Simulation summary

When ZnCd₃S₃Se (Pm, no. 6) (uniaxially strained by +0.75% along [010]) is calculated with Stillinger-Weber (force field), the energy relative to the unstrained structure is 0.424 meV atom⁻¹ and the tension-positive uniaxial stress is 0.766 GPa.
We ran PET-MAD-S 1.6 (machine-learned potential) on HgCaH₃ (R3c, no. 161) and found that its cell volume per atom is 14 Å³/atom.
When VCuKN₂ (P4̄m2, no. 115) (-1.5% biaxial strain parallel to (001)) is calculated with SevenNet-0 (machine-learned potential), the cell volume per atom is 15 Å³/atom.
We ran RPBE on Fe (Fm3̄m, no. 225) (remark: doubtful) and found that its electronic DOS in a window of about ±0.2 eV centered on the Fermi energy is 1.622 states/eV per atom and its average v_F is 3.743 10⁵ m/s.
We ran SCAN on Al₃P₂As (P3m1, no. 156) and found that its electron band mass is 0.32 m_e.
We ran non-SCC DFTB (tight binding) on high quartz (SiO₂) (+2.4% biaxial strain parallel to (0001)) and found that its energy relative to the unstrained structure is 6.443 meV atom⁻¹ and its mean biaxial stress (tension positive) is 3.313 GPa.
When AlInGa2O6 (P-3m1) is calculated with SevenNet-0+D3(BJ) (machine-learned potential), the formation energy per atom is -2.1 eV/atom.
We ran DFT-PBE on TiScLa₂O₆ (P4/mmm, no. 123) (under 4.5 GPa pressure) (remark: doubtful) and found that its net magnetization is 0.0 μ_B/atom.
When ordered Sc₀.₅Al₀.₅N (P3̄m1, no. 164) (-0.75% biaxial strain parallel to (0001)) is calculated with PET-OMAD-S (machine-learned potential), the energy relative to the unstrained structure is 1.869 meV atom⁻¹ and the mean biaxial stress (tension positive) is -4.169 GPa.
When NbZrCN (P4/mmm, no. 123) (P4/mmm ordered phase, 67% dissimilar pairs) is calculated with PET-OMAD-S (machine-learned potential), the total energy with respect to the P4mm configuration with 17% unlike-atom pairs is 35.29 meV atom⁻¹.
When ordered Hf₀.₅Zr₀.₅O₂ (Pc, no. 7) is calculated with PET-OMAD-S (machine-learned potential) (remark: without LO-TO splitting), the top zone-centre optical mode is 707 cm^-1.
When Ga₄Na₉ (Cmcm, no. 63) (+3% biaxial strain parallel to (001)) is calculated with DFT-r2SCAN (remark: doubtful), the unit-cell edge length c is 27.11 Å.
When AuInO (Cmme, no. 67) is calculated with DFT-PBEsol, the cell volume per atom is 20 Å³/atom.
When ZrLi₂TeO₆ (R3, no. 146) is calculated with DFT-PBE, the lowest zone-center optical phonon frequency (negative if imaginary) is 162.2 cm^-1, the ⟨ε_∞⟩ is 4.362, the long-wavelength refractive index n_∞ averaged over polarisation directions is 2.088 and the birefringence Δn (n_e − n_o) is 0.054.
When Pb4SSeTe2 (P2/m) is calculated with DFT-PBE, the cell volume per atom is 32 Å³/atom.
When TaTiPb₂O₆ (P4/mmm, no. 123) (uniaxially strained by -0.5% along [100]) is calculated with DFT (LDA), the electronic DOS in a window of about ±0.2 eV centered on the Fermi energy is 0.293 states/eV per atom.
We ran optB88-vdW on TiSSe (P3̄m1, no. 164) (under 2 GPa pressure) and found that its cell volume per atom is 20 Å³/atom.
When B2SbAs (P-4m2) (on the lattice of B2SbP) is calculated with DFT-PBEsol, the mean distance to the closest neighbouring atom is 2.081 Å and the average nearest-neighbor distance at the 4-coordinate As site is 2.049 Å.
When Ni₃CoSi₄ (Pm, no. 6) is calculated with SevenNet-l3i5 (machine-learned potential), the cell volume per atom is 12 Å³/atom.
When ordered Ga₀.₅Al₀.₅Sb (R3m, no. 160) is calculated with PET-OMat-S (machine-learned potential), the Hill shear modulus is 29.40 GPa, the VRH Young's modulus is 73.26 GPa, the elastic tensor component C11 is 92.33 GPa, the elastic tensor component C12 is 28.71 GPa, the elastic tensor component C13 is 23.07 GPa and the elastic tensor component C33 is 98.00 GPa.
When MgGeZnO₃ (P3m1, no. 156) is calculated with DFT-PBEsol, the cell volume per atom is 13 Å³/atom.
When GaAlSc₂O₆ (Cm, no. 8) (+2.4% biaxial strain parallel to (010)) is calculated with DFT-PBE, the energy relative to the unstrained structure is 13.35 meV atom⁻¹ and the mean biaxial stress (tension positive) is 7.953 GPa.
We ran DFT-PBEsol on KScF4 (I-4m2) (remark: without LO-TO splitting) and found that its top zone-centre optical mode is 582 cm^-1.
When a sheet of Ga2TeSe is calculated with DFT-PBEsol (remark: doubtful), the electron affinity χ is 4.2 eV.